Ni2Sn (No. 227) | DFT (r2SCAN) | density 9.533 g/cm³ | mean distance to the nearest neighbour 2.581 Å | lattice constant a 6.903 Å | mean distance from the Sn site to its 16 nearest neighbours 2.894 Å
CuAl5 (No. 12) | DFT (LDA) | density of states within about 0.2 eV of the Fermi level 0.393 states/eV per atom
L10 NiPd | DFT (PBEsol) | lowest optical phonon at the zone centre (negative if imaginary) 193.5 cm⁻¹
BiInSb2S6 (Imm2) | hybrid DFT (HSE06) | calculated band gap 0.0 eV
Co3InN (No. 221) | BEEF-vdW | lowest optical phonon at the zone centre (negative if imaginary) 153.4 cm⁻¹
Li2CaOTe (No. 123) | DFT (r2SCAN) | energy of formation -1.9 eV/atom
Ta2Cu3IrAl2 (No. 99) | DFT (PBEsol) | elastic constant C33 232.2 GPa | elastic constant C44 132.8 GPa | Poisson's ratio (Hill average) 0.291 | longitudinal speed of sound in a polycrystal 5.085 km/s | transverse speed of sound in a polycrystal 2.762 km/s | elastic Debye temperature 381.9 K
Sr4Y3Sc5O16 (No. 6) | DFT (r2SCAN) | volume 13 Å³/atom
Na3LiTe2 (No. 115) | DFT (LDA) | energy of formation -0.9 eV/atom
hexagonal MnCoGe, +1.6% biaxial strain in the (10-10) plane | hybrid DFT (HSE06) | net moment 1.6 μB/atom; vs experimental value: unstrained MnCoGe (Ni2In type, P63/mmc): saturation moment per atom = 0.9 μB
MgAl2O4 spinel (Fd-3m), -4.5% uniaxial strain along [111], other dimensions held | hybrid DFT (HSE06) | calculated band gap 7.4 eV
MgTi2C (No. 160) | optB86b-vdW | density of states within about 0.2 eV of the Fermi level 0.718 states/eV per atom | mean Fermi velocity 2.660 10⁵ m/s